formula; system; method; remark; result
amorphous InGaZnO4 surface with 6.9 OH groups per nm²; band of the O-H stretch of weakly hydrogen-bonded OH bonded to In and Zn (one mode per cell) at the reacting site after the step O-H* + O-SiH2(NHtBu)* → (O)2SiH2* + tBuNH2 (earlier: SiH2(NHtBu)2 binds at O-H and loses NHtBu as tBuNH2), cell area 1.2 nm²; DFT-PBEsol; "not checked against measurements; one small patch, and a learned potential made the glass; the product may have lower forms; rough, from few k-points"; integrated IR absorption intensity per cell, summed over both in-plane polarisations 400 km/mol
α-cristobalite SiO2(101) with a single-silanol density of 4.9 nm⁻²; "band of the torsion of OH2 bonded to La (mixed with the torsion of OH bonded to Si; one mode per cell) at the reacting site before the step La-O-H* + HfCl4 → La-O-HfCl3* + HCl (earlier: LaCp3 binds at O-H and loses Cp as CpH, then H2O replaces the grafted group's Cp with OH, releasing CpH (twice)), cell area 1.6 nm²"; r²SCAN+rVV10; "not checked against measurements; other bonds also changed, which the equation doesn't show; less sure, as it couples to atoms that were held"; IR intensity per cell with the field normal to the surface 3.0 km/mol
β-Si3N4(0001) with 6.0 NH2 and 6.0 NH per nm²; "band of the rock of NH2 bonded to Si (mixed with the antisymmetric Si-N stretch of NH bonded to two Si; the 3rd highest in wavenumber of 3 such; one mode per cell) at the reacting site before the step N-H* + N-Hf(NH2)3* → (N)2Hf(NH2)2* + NH3 (earlier: HfCl4 binds at N-H and loses Cl as HCl, then NH3 replaces the grafted group's Cl with NH2, releasing HCl (three times)), 1.5 nm² cell"; rev-vdW-DF2; "not checked against measurements; less sure, as it couples to atoms that were held"; IR intensity per cell with the field normal to the surface 3.9 km/mol
otherwise H-passivated (110) surface of Si; band of the Si-H stretch of SiH bonded to Ge and two Si (one mode per cell) at the reacting site before the step Cl* + H* → HCl(g) (at two bonded surface atoms (Ge-Cl and Ge-H)), cell area 1.3 nm²; r²SCAN+rVV10; not checked against measurements; IR intensity per cell with the field normal to the surface 6.1 km/mol